crystal; symmetry; system; functional; remark; result
Ti4CuGa5; P4/m; (110) slab, film thickness 4.4 Å; DFT-HSE06; -; vacuum work function 3.8 eV
Rh2Pt; Pnma; (100) slab, film thickness 10.8 Å; vdW-DF3-opt1; doubtful: it includes the strain energy of another functional's geometry; surface energy per unit area 2.7 J m⁻²
Y8FeSb3Te2Se2; C2/m; -; SevenNet-l3i5 (machine-learned potential); -; atomic volume 28 Å3/atom
NbAs; I41md; Mn substituting for As, 1 in 18; DFT-r2SCAN; -; "cell length a 3.463 Å; c lattice constant 11.77 Å; ⟨d⟩ from the doped site to its 6 NNs 2.686 Å; per-atom volume change ΔV/V_0 0.337 %"
polar orthorhombic ZrO2; -; (110) slab, film thickness 10.9 Å; HSEsol; -; valence band maximum below the vacuum level 6.7 eV
ordered PtS0.75Se1.25; -; Bi_Pt (site 4 of 4) in a sheet, 25% Bi substitution; DFT-HSE06; doubtful: a missing or small moment may come from starting with too little spin, or none; vacuum work function 5.4 eV
ordered Mg0.5Hg0.5S; Pna2_1; (100) slab, film thickness 14.2 Å; TASK; -; valence band maximum below the vacuum level 6.3 eV
TaNi2Al; Fm-3m; (110) slab, film thickness 10.5 Å; DFT-HSE06; doubtful: it includes the strain energy of another functional's geometry; surface energy per unit area 2.2 J m⁻²
FeAlSi; I4mm; -; PBEsol+DMFT; -; "largest lasting magnetic moment of any d shell in the paramagnetic regime 0.607 Bohr magnetons; largest instantaneous d-shell magnetic moment 1.688 Bohr magnetons"
TiNb2Ru3; P4/mmm; (101) surface, 11.6 Å film; rev-vdW-DF2; doubtful: it includes the strain energy of another functional's geometry; surface energy per unit area 2.7 J m⁻²
Ti4Pt3NiGe4; P-4m2; -; DFT-r2SCAN; -; "cell length a 4.137 Å; c lattice constant 11.84 Å"
RaThN2; P6_3/mmc; neutral Ar_i, 32 atoms/cell; DFT-HSE06; -; "calculated widest band gap in the vicinity of the Fermi level 1.472 eV; calculated gap between the highest occupied and lowest unoccupied levels 1.472 eV"
HfTiV2O8; -; (100) surface slab, ~10 Å thick, indexed on the ordered crystal's axes; DFT-HSE06; -; highest spin magnetic moment among all atomic sites 0.868 Bohr magnetons
FeNiSe4; C2/m; 2D sheet, 1L; rVV10; -; ΔE_f -0.1 eV/atom
ScAl2Si2; P-3m1; -; r2SCAN+rVV10; doubtful: it includes the strain energy of another functional's geometry; ΔE_f -0.3 eV/atom
Ba3ScRu2O9; P-3m1; neutral Ba interstitial, 30-atom cell; DFT-PBEsol; doubtful; "DOS within ~0.4 eV of E_F 0.416 states/eV per atom; total spin magnetic moment of the cell 0.000 Bohr magnetons; highest spin magnetic moment among all atomic sites 0.887 Bohr magnetons"
La3Se4; I-43d; Ba_La, 1 in every 12 substituted; MACE-MPA-0 (machine-learned potential); -; substitutional energy 0.0 eV
AgInP2Se6; P-31c; 2D sheet, 1L; mBEEF; -; electron effective mass m* 0.28 m_e
V2CuGa; P2_1/m; (001) slab, film thickness 8.3 Å; DFT (LDA); doubtful: it includes the strain energy of another functional's geometry; surface energy per unit area 1.4 J m⁻²
La6RuIr2Rh; R3; Hf_La (site 2 of 2), 1 in every 18 substituted; DFT-PBEsol; -; substitutional energy 0.4 eV
Cs2AgPbCl6; I4/m; Br_Cl (site 1 of 2), 1 in every 18 substituted; DFT-PBEsol; -; DOS within ~0.4 eV of E_F 0.152 states/eV per atom
ordered Hf0.2Ti0.8Te2; P-3m1; neutral V_Te (site 5 of 5), 45 atoms per supercell, pure elements as reference; r2SCAN+D3(BJ)-ATM; doubtful: it includes the strain energy of another functional's geometry; E_f 2.3 eV
Au4Ga3Sb3; P3m1; Zn_Au (site 3 of 4), 1 in every 12 substituted; DFT-r2SCAN; -; DOS within ~0.4 eV of E_F 0.344 states/eV per atom
SrLa2; P-3m1; (10-11) slab, film thickness 9.3 Å; DFT-r2SCAN; -; surface energy per unit area 0.6 J m⁻²